MACE-MPA-0 (machine-learned potential) run on orthorhombic NbTi3N4 (#47) finished: lowest zone-center optical phonon frequency (negative if imaginary) = 119.7 cm^-1
PET-MAD-S 1.6+D3(BJ) (machine-learned potential) run on tetragonal AgZn2AlS4 (#121) finished: lowest zone-center optical phonon frequency (negative if imaginary) = 57.84 cm^-1
EAM (force field) run on tetragonal Pt2Pd3 (#139), ε_biax = +1.5% in the (110) plane finished: lowest zone-center optical phonon frequency (negative if imaginary) = 56.34 cm^-1
DFT-r2SCAN run on B20 NiSi (P213), +1.2% uniaxial strain along [111] finished: lowest zone-center optical phonon frequency (negative if imaginary) = 118.7 cm^-1
PET-OMat-S (machine-learned potential) run on Zr2AlC MAX phase (P63/mmc) finished: lowest zone-center optical phonon frequency (negative if imaginary) = 62.87 cm^-1
DFT-r2SCAN run on monoclinic AlGaAsSb (#9) finished: lowest zone-center optical phonon frequency (negative if imaginary) = 74.96 cm^-1
GAM run on antiperovskite Ca3SnO (#221), -3% uniaxial strain parallel to [111] finished: lowest zone-center optical phonon frequency (negative if imaginary) = 124.0 cm^-1
DFT-PBEsol run on rhombohedral LiK2BiCl6 (#146) finished: lowest zone-center optical phonon frequency (negative if imaginary) = 32.59 cm^-1
PBEsol+SOC run on hexagonal LiB (#194), in the IrB lattice finished: lowest zone-center optical phonon frequency (negative if imaginary) = -399.6 cm^-1
PET-OMat-S (machine-learned potential) run on tetragonal NbRh (#123) finished: lowest zone-center optical phonon frequency (negative if imaginary) = 143.3 cm^-1
DFT-PBEsol run on orthorhombic Sc3SeS2 (#71) finished: lowest zone-center optical phonon frequency (negative if imaginary) = 78.88 cm^-1
PET-MAD-S 1.6 (machine-learned potential) run on monoclinic Ba2N2Br (#15), -0.8% uniaxial strain parallel to [100] finished: lowest zone-center optical phonon frequency (negative if imaginary) = 65.26 cm^-1
DFT-r2SCAN run on As2ZrO5 (Cmc21) finished: lowest zone-center optical phonon frequency (negative if imaginary) = 34.14 cm^-1, average ε∞ = 3.955, mean long-wavelength refractive index = 1.989
PET-OMat-S (machine-learned potential) run on Ti4CuGaN2 (P-6m2) finished: lowest zone-center optical phonon frequency (negative if imaginary) = 81.88 cm^-1
DFT-HSE06 run on orthorhombic Ir2PdMg3 (#65) finished: lowest zone-center optical phonon frequency (negative if imaginary) = 66.11 cm^-1
DFT-HSE06 run on KZn2BO3Cl2 (R32), +1.5% biaxial strain in the (0001) plane, other dimensions held finished: lowest zone-center optical phonon frequency (negative if imaginary) = 48.58 cm^-1